Simulation summary

P segregated to the Ir(111)/Ru(0001) coherent interface (one solute atom per 0.77 nm², matched at 1:1 surface cells, rotated by 0°, Ru strained by 0.5% and 0.5%) was studied in r²SCAN (remark: not checked against measurements; an idealized interface, with no sites tried inside the Ru; the conductor would break within itself first), where its surface segregation energy of the solute at the Ru fracture surface relative to a substitutional site in bulk Ir (negative = favorable) equals -3.54 eV.
Within r²SCAN, fcc Ir Σ9 (221)[1-10] symmetrical tilt grain boundary with Co impurity (one solute atom per 0.89 nm²) (remark: not checked against measurements) is found to have a ΔE_seg,FS from substitutional bulk Ir, minimum-energy site on either fracture surface, negative if bound of -0.42 eV.